Simulation summary

Formula  Method  Remark  Result
monolayer TiS3 on In(101)  r2SCAN+rVV10  -  W_ad (unrelaxed) 0.507 J/m2; interfacial spacing 3.118 Å; contact work function 3.924 eV; shift of the vacuum level caused by the 2D overlayer 1.008 eV
Si3Ge(110) [P-4m2] [diamond structure (100)] on top of ZnSnP2(100) [I-42d]  r2SCAN+rVV10  -  shortest interatomic distance across the interface 2.33 Å
Ir(001) coating on Sr-terminated SrHfO3(101) (orthorhombic perovskite type)  r2SCAN+rVV10  -  interfacial separation 2.29 Å
HfN on top of AlN(0001)  r2SCAN with HSE06 band edges  this method failed its lab check  Schottky barrier to the conduction band 3.06 eV; Schottky barrier to the valence band 2.54 eV
V3Ge(100) [Pm-3n]/AlSb(110) [F-43m] contact  r2SCAN+rVV10 with HSE06 band edges  this method failed a lab check: a barrier's change between two metals on one substrate  Schottky barrier to the conduction band 0.94 eV; Schottky barrier to the valence band 0.61 eV
HoTe(100) [Fm-3m] on top of Cu3Au(100) [Pm-3m]  r2SCAN+rVV10  -  work of separation 1.58 J/m2; shortest interatomic distance across the interface 2.64 Å; work function of HoTe minus that of Cu3Au -1.40 eV
Pm-3m CoGa(111) on P-6m2 InSe(0001)  r2SCAN+rVV10 with HSE06 band edges  this method failed a lab check: a barrier's change between two metals on one substrate  Schottky barrier to the conduction band 0.03 eV; Schottky barrier to the valence band 1.07 eV
YSi on AlGaN2(0001)  r2SCAN with HSE06 band edges  this method failed its lab check  Schottky barrier to the conduction band -0.47 eV; Schottky barrier to the valence band 4.65 eV
ZnS1−xSex (x = 0.6875)–MgS heterointerface, pseudomorphic on GaAs(001)  HSE06 + SOC  -  conduction-band offset (MgS minus ZnS0.3125Se0.6875) 0.557 eV; valence-band offset (ZnS0.3125Se0.6875 minus MgS) 1.523 eV; theoretical band gap of ZnS0.3125Se0.6875 2.455 eV; theoretical band gap of MgS 4.534 eV
F-43m CdSe(100) on F-43m CdS(100), fit 2  r2SCAN+rVV10  -  work of separation 1.98 J/m2; shortest interatomic distance across the interface 2.53 Å; interfacial dipole shift -0.16 eV
MgAl2O4(100) [Fd-3m] on top of Ir(100) [Fm-3m]  r2SCAN+rVV10  an idealized interface; this method failed its lab check  high-frequency (clamped-ion) inverse interface capacitance 0.8 m²/F; clamped-ion EOT penalty 0.3 Å
HfGe2(001) [Cmcm] on top of TiSi2(111) [Fddd]  r2SCAN+rVV10  -  work of separation 1.81 J/m2; shortest interatomic distance across the interface 2.40 Å; work function of HfGe2 minus that of TiSi2 -0.18 eV